[r²SCAN+rVV10] freestanding Hf₀.₅Zr₀.₅O₂ membrane with (111) faces and 6 cation layers, derived from the polar oIII polymorph (Pca2_1), polarization along c, alternating Hf and Zr planes, 1×2 surface cell, 2 × (OH⁻ on +P, H⁺ on −P), 2 Y on Hf sites and 1 O vacancy per 91 Å² cell, dopants in the surface cation layer on the −P side (remark: not checked against measurements; includes a lasting rearrangement of the host): average effective coordination number of Y = 6.35, mean yttrium bond length ⟨d⟩ = 2.319 Å, mean net atomic charge of Y from Bader analysis = 2.26 e, nearest-neighbor Y–Y distance = 3.95 Å, shortest Y–V_O distance = 4.19 Å, mean change of the bond vectors well away from the dopants = 0.00 Å